Simulation summary

DFT-r2SCAN predicts that Ga₂₅Ge₁₄Se₆₁ glass (at.%) (remark: a learned potential made the glass) has a static dielectric constant of 12.2.

r2SCAN with HSE06's shift predicts that SiO₂–Y₂O₃–P₂O₅ glass (79.5 mol% SiO₂, 13.9 mol% Y₂O₃, 6.6 mol% P₂O₅) (remark: a learned potential made the glass) has a computed Tauc gap of 6.77 eV and a refractive index at 633 nm of 1.586.

DFT-HSE06 gives amorphous Si58Mg33Ta9 oxide (remark: a learned potential made the glass) a computed gap with tail states of 5.06 eV.

DFT-r2SCAN gives Si₃₂Te₅₃S₁₅ glass (at.%) (remark: a learned potential made the glass) a static dielectric constant of 9.25.

DFT-r2SCAN predicts that HfO₂–Al₂O₃–SiO₂–ZrO₂ glass (49.7 mol% HfO₂, 13 mol% Al₂O₃, 20.3 mol% SiO₂, 16.9 mol% ZrO₂) (remark: a learned potential made the glass) has a static dielectric constant of 13.4.

r2SCAN with HSE06's shift gives SiO₂–P₂O₅–TiO₂ glass (78.7 mol% SiO₂, 9.3 mol% P₂O₅, 12 mol% TiO₂) (remark: a learned potential made the glass) a computed Tauc gap of 4.73 eV and a refractive index at 633 nm of 1.540.

DFT-r2SCAN gives non-crystalline Fe₆₄Nb₁₀Si₁₉B₇ (at.%) (remark: a learned potential made the glass) a density of 7.051 g/cm³, a mean coordination of 12.2, a mean bond length of 2.572 Å and a formation energy of -0.0675 eV/atom.

DFT-r2SCAN gives HfO₂–ZrO₂–SiO₂ glass (41 mol% HfO₂, 35 mol% ZrO₂, 24 mol% SiO₂) (remark: a learned potential made the glass) a static dielectric constant of 15.5.